According to vdW-DF3-opt2, the InP (001) surface (P4₂/mnm) (18.7 Å thick) (remark: doubtful: it includes the strain energy of another functional's geometry) has a surface energy γ of 0.7 J/m2. When InP (F-43m) is measured, the surface energy is 0.86 J/m² (single crystal, (110) face, indentation bend fracture).

At the HISS+SOC level, a sheet of ZrPt4S5Se5 (Cm) (1 layer) shows a calculated lowest direct bandgap of 2.170 eV.

At the DFT-r2SCAN level, Pb₃Zn₅Si₄ (P4̄3m) shows an electronic density of states near the Fermi level (within about 0.4 eV) of 0.327 states/eV per atom.

At the DFT-PBEsol level, the ZnRhY (101̄0) surface (P6̄2m) (12.2 Å thick) shows a surface energy γ of 1.5 J/m2.

At the DFT-r2SCAN level, Co₄Fe₂MnTaAs₄ (Pm) shows a calculated VBM–CBM gap of 0.0 eV.

According to DFT-r2SCAN, the AlCu₂Ca (101̄0) surface (R3̄m) (12.1 Å thick) has a WF of 3.6 eV.

At the WC level, PbSnSr₄S₆ (C2) shows a direction-averaged hole mass m_h (harmonic mean) of 1.105 m_e.

At the DFT (LDA) level, the GaFeCsF₆ (112̄0) surface (P312) (10.8 Å thick) shows a maximum spin magnetic moment on a single atom of 3.625 Bohr magnetons.